Simulation summary

clean (111) surface of copper, RuO4 adsorbed on a full inhibitor layer of 3-hexyne (bound by hexyne → C6H9* + ½ H2; 2.7 per nm²), 1.48 nm² cell by r²SCAN+rVV10 (remark: the inhibitors move aside, over an unknown barrier) => minimum interatomic distance between O of the adsorbed molecule and Cu of the substrate surface 1.93 Å, z-position of the precursor Ru relative to the top heavy atom of the undisturbed layer -1.6 Å, net Bader charge of the adsorbed molecule -2.12 e